First-principles data

- DyCo2Ni in R-3m: PBE energy of formation -0.26 eV/atom
- Ti12In2TlSn in P-6m2: r2SCAN energy of formation -0.19 eV/atom